Computed values

We ran PBEsol + Boltzmann transport with a constant relaxation time on V2H (space group I4_1/amd) (r2SCAN-relaxed structure) (remark: the same calculation in r2SCAN missed its lab check on Hall coefficients for a constant mean free path) and found that its ordinary Hall coefficient R_0 at 295 K in a weak field parallel to a (negative for electron-like carriers) is 1.88 ×10⁻¹⁰ m³/C, its weak-field ordinary Hall constant at 295 K for a c-axis field (positive if hole-like) is 1.03 ×10⁻¹⁰ m³/C and its orientationally averaged weak-field ordinary Hall coefficient at 295 K is 1.59 ×10⁻¹⁰ m³/C.

When CaRu2P2 (space group I4/mmm) (r2SCAN-relaxed structure) is calculated with r2SCAN + spin-orbit coupling + Boltzmann transport with a constant relaxation time (remark: the same calculation in r2SCAN missed its lab check on Hall coefficients for a constant mean free path), the ordinary Hall coefficient R_0 at 295 K in a weak field parallel to a (negative for electron-like carriers) is 3.36 ×10⁻¹⁰ m³/C, the weak-field ordinary Hall constant at 295 K for a c-axis field (positive if hole-like) is -1.55 ×10⁻¹⁰ m³/C and the orientationally averaged weak-field ordinary Hall coefficient at 295 K is 1.72 ×10⁻¹⁰ m³/C.

When W2B (space group I4/mcm) (r2SCAN-relaxed structure) is calculated with HSE06 + Boltzmann transport with a constant mean free path (remark: the same calculation in r2SCAN missed its lab check; the lattice has imaginary phonons at 295 K in one or more functionals), the ordinary Hall coefficient R_0 at 295 K in a weak field parallel to a (negative for electron-like carriers) is -2.84 ×10⁻¹⁰ m³/C, the weak-field ordinary Hall constant at 295 K for a c-axis field (positive if hole-like) is -0.437 ×10⁻¹⁰ m³/C and the orientationally averaged weak-field ordinary Hall coefficient at 295 K is -2.04 ×10⁻¹⁰ m³/C.

When Hg3NbF6 (space group P-31m) (r2SCAN-relaxed structure) is calculated with r2SCAN + spin-orbit coupling + Boltzmann transport with a constant relaxation time (remark: the same calculation in r2SCAN missed its lab check on Hall coefficients for a constant mean free path; without dispersion, so weakly bound layers or chains may lie too far apart; the mean Hall coefficient's sign depends on the scattering that is assumed; may not be converged; so anisotropic that a polycrystal's value can lie far from the mean; numerically unsure, as it hardly conducts in one direction), the ordinary Hall coefficient R_0 at 295 K in a weak field parallel to a (negative for electron-like carriers) is 5.69 ×10⁻¹⁰ m³/C, the weak-field ordinary Hall constant at 295 K for a c-axis field (positive if hole-like) is -2.08 ×10⁻¹⁰ m³/C and the orientationally averaged weak-field ordinary Hall coefficient at 295 K is 3.10 ×10⁻¹⁰ m³/C.

We ran LAK + Boltzmann transport with a constant mean free path on LaNi5P3 (space group Cmcm) (r2SCAN-relaxed structure, a < c < b) (remark: the same calculation in r2SCAN missed its lab check) and found that its ordinary Hall coefficient R_0 at 295 K in a weak field parallel to a (negative for electron-like carriers) is 2.32 ×10⁻¹⁰ m³/C, its normal Hall coefficient at 295 K (low field along b, negative for n-type conduction) is 0.633 ×10⁻¹⁰ m³/C, its weak-field ordinary Hall constant at 295 K for a c-axis field (positive if hole-like) is 3.15 ×10⁻¹⁰ m³/C and its orientationally averaged weak-field ordinary Hall coefficient at 295 K is 2.04 ×10⁻¹⁰ m³/C.

We ran r2SCAN + Boltzmann transport with a constant mean free path on Cu3P (space group P-3m1) (r2SCAN structure) (remark: this method missed its lab check; the lattice has imaginary phonons at 295 K in one or more functionals; a component's sign depends on the scattering that is assumed) and found that its ordinary Hall coefficient R_0 at 295 K in a weak field parallel to a (negative for electron-like carriers) is 0.545 ×10⁻¹⁰ m³/C, its weak-field ordinary Hall constant at 295 K for a c-axis field (positive if hole-like) is 3.77 ×10⁻¹⁰ m³/C and its orientationally averaged weak-field ordinary Hall coefficient at 295 K is 1.62 ×10⁻¹⁰ m³/C.

When Y5Pd2In4 (space group Pbam) (DFT-r2SCAN optimised structure, c_0 < a_0 < b_0) is calculated with r2SCAN + spin-orbit coupling + Boltzmann transport with a constant mean free path (remark: the same calculation in r2SCAN missed its lab check; a component's sign depends on the scattering that is assumed; so anisotropic that a polycrystal's value can lie far from the mean), the ordinary Hall coefficient R_0 at 295 K in a weak field parallel to a (negative for electron-like carriers) is -3.55 ×10⁻¹⁰ m³/C, the normal Hall coefficient at 295 K (low field along b, negative for n-type conduction) is 0.648 ×10⁻¹⁰ m³/C, the weak-field ordinary Hall constant at 295 K for a c-axis field (positive if hole-like) is -5.37 ×10⁻¹⁰ m³/C and the orientationally averaged weak-field ordinary Hall coefficient at 295 K is -2.76 ×10⁻¹⁰ m³/C.

When Pd3Pb (space group Pm-3m) (r2SCAN-relaxed structure) is calculated with r2SCAN + spin-orbit coupling + Boltzmann transport with a constant mean free path (remark: the same calculation in r2SCAN missed its lab check), the 295 K ordinary Hall coeff. (low field, − for electrons, + for holes) is 81.8 ×10⁻¹⁰ m³/C.

When Ti5CuSb3 (space group P6_3/mcm) (r2SCAN-relaxed structure) is calculated with PBEsol + Boltzmann transport with a constant relaxation time (remark: the same calculation in r2SCAN missed its lab check on Hall coefficients for a constant mean free path; so anisotropic that a polycrystal's value can lie far from the mean), the ordinary Hall coefficient R_0 at 295 K in a weak field parallel to a (negative for electron-like carriers) is 5.28 ×10⁻¹⁰ m³/C, the weak-field ordinary Hall constant at 295 K for a c-axis field (positive if hole-like) is -19.4 ×10⁻¹⁰ m³/C and the orientationally averaged weak-field ordinary Hall coefficient at 295 K is -2.94 ×10⁻¹⁰ m³/C.

We ran r2SCAN + spin-orbit coupling + Boltzmann transport with a constant mean free path on TaRuP (space group Pnma) (r2SCAN-optimized geometry with lattice parameters b < a < c) (remark: the same calculation in r2SCAN missed its lab check; a component's sign depends on the scattering that is assumed; so anisotropic that a polycrystal's value can lie far from the mean) and found that its ordinary Hall coefficient R_0 at 295 K in a weak field parallel to a (negative for electron-like carriers) is 12.8 ×10⁻¹⁰ m³/C, its normal Hall coefficient at 295 K (low field along b, negative for n-type conduction) is -1.22 ×10⁻¹⁰ m³/C, its weak-field ordinary Hall constant at 295 K for a c-axis field (positive if hole-like) is -11.4 ×10⁻¹⁰ m³/C and its orientationally averaged weak-field ordinary Hall coefficient at 295 K is 0.057 ×10⁻¹⁰ m³/C.

We ran LAK + Boltzmann transport with a constant mean free path on La5Ru2 (space group C2/c) (r²SCAN geometry, b < c < a setting) (remark: the same calculation in r2SCAN missed its lab check) and found that its orientationally averaged weak-field ordinary Hall coefficient at 295 K is 0.985 ×10⁻¹⁰ m³/C.

When Ta2AlC MAX phase (space group P63/mmc) (r2SCAN structure) is calculated with r2SCAN + spin-orbit coupling + Boltzmann transport with a constant relaxation time (remark: the same calculation in r2SCAN missed its lab check on Hall coefficients for a constant mean free path; so anisotropic that a polycrystal's value can lie far from the mean), the ordinary Hall coefficient R_0 at 295 K in a weak field parallel to a (negative for electron-like carriers) is -4.05 ×10⁻¹⁰ m³/C, the weak-field ordinary Hall constant at 295 K for a c-axis field (positive if hole-like) is -0.263 ×10⁻¹⁰ m³/C and the orientationally averaged weak-field ordinary Hall coefficient at 295 K is -2.79 ×10⁻¹⁰ m³/C.